Task: estimate the r²SCAN+U result for CuFeF6 in R-3 (at 300 K).
Answer: κ_L 9.6 W m⁻¹ K⁻¹, κ_lat without phonon-isotope scattering 9.6 W m⁻¹ K⁻¹, lattice thermal conductivity at a grain size of 100 nm 7.3 W m⁻¹ K⁻¹, lattice thermal diffusivity α_L 3.3 mm²/s, C_V 2.87 MJ/(m³ K) and heat-capacity-weighted phonon–phonon linewidth in per cent of frequency 1.8

Q: What does r²SCAN give for chalcopyrite zinc tin nitride (at 600 K)?
A: The lattice thermal conductivity along the a axis is 21 W m⁻¹ K⁻¹, the κ_lat (b axis) is 21 W m⁻¹ K⁻¹ and the c-axis lattice thermal conductivity is 24 W m⁻¹ K⁻¹.

Task: estimate the r²SCAN+U result for MgMnO3 in R-3 (at 600 K).
Answer: lattice thermal conductivity along the a axis 11 W m⁻¹ K⁻¹, κ_lat (b axis) 11 W m⁻¹ K⁻¹ and c-axis lattice thermal conductivity 8.1 W m⁻¹ K⁻¹

Task: estimate the r²SCAN result for Cu3VTeS3 in R3m (at 300 K).
Answer: κ_L 7.9 W m⁻¹ K⁻¹, κ_lat without phonon-isotope scattering 8.1 W m⁻¹ K⁻¹, lattice thermal conductivity at a grain size of 100 nm 3.6 W m⁻¹ K⁻¹, lattice thermal diffusivity α_L 4.4 mm²/s, C_V 1.79 MJ/(m³ K) and heat-capacity-weighted phonon–phonon linewidth in per cent of frequency 1.6

Task: estimate the r²SCAN result for BaMg2FeH8 in P-3m1 (at 300 K).
Answer: κ_L 5.8 W m⁻¹ K⁻¹, κ_lat without phonon-isotope scattering 5.9 W m⁻¹ K⁻¹, lattice thermal conductivity at a grain size of 100 nm 4.0 W m⁻¹ K⁻¹, lattice thermal diffusivity α_L 3.0 mm²/s, C_V 1.93 MJ/(m³ K) and heat-capacity-weighted phonon–phonon linewidth in per cent of frequency 3.5

Task: estimate the r²SCAN result for SrCuScS3 in Cmcm (at 600 K).
Answer: κ_L 1.4 W m⁻¹ K⁻¹, κ_lat without phonon-isotope scattering 1.4 W m⁻¹ K⁻¹, lattice thermal conductivity at a grain size of 100 nm 1.2 W m⁻¹ K⁻¹, lattice thermal diffusivity α_L 0.71 mm²/s, C_V 2.02 MJ/(m³ K) and heat-capacity-weighted phonon–phonon linewidth in per cent of frequency 5.9

Task: estimate the r²SCAN result for HgAl2S4 in I-4 (at 300 K).
Answer: κ_L 2.8 W m⁻¹ K⁻¹, κ_lat without phonon-isotope scattering 2.8 W m⁻¹ K⁻¹, lattice thermal conductivity at a grain size of 100 nm 1.6 W m⁻¹ K⁻¹, lattice thermal diffusivity α_L 1.8 mm²/s, C_V 1.57 MJ/(m³ K) and heat-capacity-weighted phonon–phonon linewidth in per cent of frequency 2.2

Task: estimate the r²SCAN+rVV10 result for Ca4GeSe5 in I4 (at 300 K).
Answer: κ_L 2.4 W m⁻¹ K⁻¹, κ_lat without phonon-isotope scattering 2.5 W m⁻¹ K⁻¹, lattice thermal conductivity at a grain size of 100 nm 1.9 W m⁻¹ K⁻¹, lattice thermal diffusivity α_L 1.6 mm²/s, C_V 1.56 MJ/(m³ K) and heat-capacity-weighted phonon–phonon linewidth in per cent of frequency 7.0

Task: estimate the r²SCAN+rVV10 result for 2H-lanthanum dibromide (at 300 K).
Answer: lattice thermal conductivity along the a axis 6.6 W m⁻¹ K⁻¹, κ_lat (b axis) 6.6 W m⁻¹ K⁻¹ and c-axis lattice thermal conductivity 0.93 W m⁻¹ K⁻¹

Q: What does r²SCAN give for tribarium silicate in I4/mcm (at 300 K)?
A: The lattice thermal conductivity along the a axis is 1.5 W m⁻¹ K⁻¹, the κ_lat (b axis) is 1.5 W m⁻¹ K⁻¹ and the c-axis lattice thermal conductivity is 1.4 W m⁻¹ K⁻¹.

Q: What does r²SCAN+U+rVV10 give for CsVI3 in P6_3/mmc (at 300 K)?
A: The lattice thermal conductivity along the a axis is 0.31 W m⁻¹ K⁻¹, the κ_lat (b axis) is 0.31 W m⁻¹ K⁻¹ and the c-axis lattice thermal conductivity is 1.1 W m⁻¹ K⁻¹.

Task: estimate the r²SCAN+rVV10 result for InAlS3 in Cmc21 (at 300 K).
Answer: lattice thermal conductivity along the a axis 8.1 W m⁻¹ K⁻¹, κ_lat (b axis) 1.4 W m⁻¹ K⁻¹ and c-axis lattice thermal conductivity 7.1 W m⁻¹ K⁻¹